Calculated properties

second transition state in the aqueous oxidation of the Si-Si bond of Si(SiH3)2(OH)-SiH3 (a cluster model of silicon) by H2O2 with NH3, 3 further explicit waters, etchant at 1 mol/L, its parts already together, multistep oxidation; at this point: Si-O forms, Si-Si breaks, O-O breaks and H transfer; B3LYP-D4/C-PCM; Si–Si distance to the leaving group 2.480 Å; unsigned wavenumber of the imaginary mode 288 cm⁻¹
the intermediate in the aqueous oxidation of the Si-Si bond of SiH2F-SiH3 (a cluster model of silicon) by H2O2, 3 further explicit waters, etchant at 1 mol/L, multistep oxidation; at this point: adduct; B3LYP-D4/C-PCM; Si–Si distance to the leaving group 2.366 Å; length of the new Si-O bond 1.926 Å; ∠(new bond, bond to LG) 87 °
third transition state in the aqueous cleavage of the Si-Si bond of Si(OH)3-SiH3 (a cluster model of silicon) by F⁻, 4 further explicit waters, etchant at 1 mol/L, associative path; at this point: H transfer; B3LYP-D4/C-PCM; Si–Si distance to the leaving group 4.084 Å; unsigned wavenumber of the imaginary mode 867 cm⁻¹
Si(SiH3)(CH3)(OH)–SiH3 molecule in water, before any attack on the bond shown by the dash; B3LYP-D4/C-PCM; Si–Si distance to the leaving group 2.357 Å
the second intermediate in the aqueous cleavage of the Si-Si bond of Si(SiH3)2(OH)-SiH3 (a cluster model of silicon) by water (helped by ethylenediamine), 3 further explicit waters, etchant at 1 mol/L, associative path; at this point: with the bond broken and a new group on the center; B3LYP-D4/C-PCM; Si–Si distance to the leaving group 4.103 Å
the transition state in the aqueous cleavage of the Si-Si bond of SiH2(SiH3)-SiH3 (a cluster model of silicon) by water, 3 further explicit waters, in pure water, direct path with no adduct; at this point: Si-O forms, Si-Si breaks and 4 H transfers; B3LYP-D4/C-PCM; Si–Si distance to the leaving group 3.484 Å; unsigned wavenumber of the imaginary mode 575 cm⁻¹; Si···O distance for the bond being formed 1.699 Å; entering group–reaction centre–leaving group angle 175 °
the second transition state in the aqueous cleavage of the Si-Si bond of Si(OH)3-SiH3 (a cluster model of silicon) by HF with H3O⁺, 3 further explicit waters, etchant at 1 mol/L, its parts already together, associative path; at this point: Si-Si breaks and 2 H transfers; B3LYP-D4/C-PCM; Si–Si distance to the leaving group 3.339 Å; unsigned wavenumber of the imaginary mode 98 cm⁻¹
second transition state in the aqueous cleavage of the Si-Si bond of Si(GeH3)2(OH)-SiH3 (a cluster model of SiGe) by water, 3 further explicit waters, in pure water, direct path with no adduct; at this point: H transfer; B3LYP-D4/C-PCM; Si–Si distance to the leaving group 4.027 Å; unsigned wavenumber of the imaginary mode 824 cm⁻¹
second transition state in the aqueous cleavage of the Si-Si bond of SiH2-SiH2 in the ring SiH2(SiH2)3 (a cluster model of amorphous silicon) by water, 3 further explicit waters, in pure water, direct path with no adduct; at this point: 2 H transfers; B3LYP-D4/C-PCM; Si–Si distance to the leaving group 4.933 Å; unsigned wavenumber of the imaginary mode 515 cm⁻¹
second transition state in the aqueous cleavage of the Si-Si bond of Si(SiH3)2(OH)-SiH3 (a cluster model of silicon) by OH⁻ with N(CH3)4⁺, 3 further explicit waters, etchant at 1 mol/L, its parts already together, associative path; at this point: Si-Si breaks; B3LYP-D4/C-PCM; Si–Si distance to the leaving group 3.709 Å; unsigned wavenumber of the imaginary mode 42 cm⁻¹
intermediate in the aqueous cleavage of the Si-Si bond of Si(SiH3)(OH)2-SiH3 (a cluster model of silicon) by water (helped by HF), 3 further explicit waters, etchant at 1 mol/L, direct path with no adduct; at this point: with the bond broken and a new group on the center; B3LYP-D4/C-PCM; Si–Si distance to the leaving group 4.294 Å
gas-phase reaction Si(CH3)3(N(CH3)2) + Si(OH)3(Si(OH)3) → Si(CH3)3(Si(OH)3) + Si(OH)3(N(CH3)2), second reactant: a molecular model of an oxygen vacancy, which is an Si-Si bond; surface modeled: silica; ωB97X-D3(BJ); Si-Si distance (new bond in the first product) 2.32 Å; Si-Si Mayer bond order (new bond in the first product) 0.89; Hirshfeld charge of the reaction-site Si atom in the first product 0.29 e; r_Si–N (new bond in product 2) 1.70 Å; Mayer bond order (MBO) of the newly formed Si–N bond in the second product 1.18; Hirshfeld partial charge q(Si) in the second product 0.54 e
the reactant complex of the gas-phase reaction Ru(C2H5)Cp(CO) + Si(OH)3(Si(OH)3) → Ru(Si(OH)3)2(C2H5)Cp(CO), singlet; second reactant: a molecular model of an oxygen vacancy, which is an Si-Si bond; surface modeled: silica; ωB97X-D3(BJ); d(Si–Si) of the breaking bond 2.32 Å; Mayer bond order of the breaking Si–Si bond 0.88; Ru–Si distance for the shorter bond formed in the reaction 4.49 Å; bond order from Mayer analysis of the shorter Ru–Si bond formed on going from reactants to products 0.00; bond distance d_Ru–Si of the longer bond created by the reaction 5.11 Å; Mayer BO of the longer Ru-Si bond created by the reaction 0.00
second transition state in the aqueous cleavage of the Si-Si bond of Si(SiH3)(SnH3)(OH)-SiH3 (a cluster model of SiGeSn) by water, 3 further explicit waters, in pure water, direct path with no adduct; at this point: 2 H transfers; B3LYP-D4/C-PCM; Si–Si distance to the leaving group 3.669 Å; unsigned wavenumber of the imaginary mode 100 cm⁻¹
first transition state in the aqueous cleavage of the Si-Si bond of SiH(OSiH3)2-SiH3 (a cluster model of silicon's native oxide) by water, 3 further explicit waters, in pure water, associative path; at this point: Si-O forms and 2 H transfers; B3LYP-D4/C-PCM; Si–Si distance to the leaving group 2.352 Å; unsigned wavenumber of the imaginary mode 645 cm⁻¹; Si···O distance for the bond being formed 1.824 Å; entering group–reaction centre–leaving group angle 91 °
aqueous SiH3-SiH3, before any attack on the bond shown by the dash; B3LYP-D4/C-PCM; Si–Si distance to the leaving group 2.348 Å
third transition state in the aqueous cleavage of the Si-Si bond of SiH2(OH)-SiH2F (a cluster model of silicon) by OH⁻, 3 further explicit waters, etchant at 1 mol/L, associative path; at this point: H transfer; B3LYP-D4/C-PCM; Si–Si distance to the leaving group 3.989 Å; unsigned wavenumber of the imaginary mode 1093 cm⁻¹
aqueous Si(SiH3)(SnH3)(OH)-SiH3, before any attack on the bond shown by the dash; B3LYP-D4/C-PCM; Si–Si distance to the leaving group 2.353 Å
gaseous Si(SiH3)F, name: fluoro(silyl)silicon; ωB97X-D3(BJ); R_Si–Si 2.415 Å; centre-to-ligand Si–F distance 1.625 Å; F-Si-Si angle (at the central atom) 95 degrees
first transition state in the aqueous cleavage of the Si-Si bond of Si(OH)3-SiH3 (a cluster model of silicon) by HF2⁻, 1 further explicit water, etchant at 1 mol/L, associative path; at this point: Si-F forms; B3LYP-D4/C-PCM; Si–Si distance to the leaving group 2.330 Å; unsigned wavenumber of the imaginary mode 117 cm⁻¹; Si···F distance for the bond being formed 2.223 Å; entering group–reaction centre–leaving group angle 76 °
first transition state in the aqueous oxidation of the Si-Si bond of Si(OH)3-SiH3 (a cluster model of silicon) by HO2⁻, 2 further explicit waters, etchant at 1 mol/L, multistep oxidation; at this point: Si-O forms; B3LYP-D4/C-PCM; Si–Si distance to the leaving group 2.341 Å; unsigned wavenumber of the imaginary mode 70 cm⁻¹; Si···O distance for the bond being formed 2.172 Å; entering group–reaction centre–leaving group angle 79 °
intermediate in the aqueous cleavage of the Si-Si bond of SiH2F-SiH3 (a cluster model of silicon) by HF, 3 further explicit waters, etchant at 1 mol/L, associative path; at this point: adduct; B3LYP-D4/C-PCM; Si–Si distance to the leaving group 2.353 Å
second intermediate in the aqueous cleavage of the Si-Si bond of SiH2(OH)-Si(SiH3)3 (a cluster model of silicon) by F⁻, 3 further explicit waters, etchant at 1 mol/L, associative path; at this point: with the bond broken and a new group on the center; B3LYP-D4/C-PCM; Si–Si distance to the leaving group 4.418 Å; length of the new Si-F bond 1.632 Å; ∠(new bond, bond to LG) 138 °
third transition state in the aqueous cleavage of the Si-Si bond of Si(OH)3-SiH3 (a cluster model of silicon) by water, 1 further explicit water, in pure water, associative path; at this point: 2 H transfers; B3LYP-D4/C-PCM; Si–Si distance to the leaving group 4.146 Å; unsigned wavenumber of the imaginary mode 1081 cm⁻¹